## one C atom on isolated single-layer graphene with a 6-atom vacancy of one ring, position: landing site
r²SCAN+rVV10 results
largest antiparallel local magnetic moment (magnitude, within the PAW sphere): 0.57 μB
magnitude of the largest atomic moment in its PAW sphere: 0.80 μB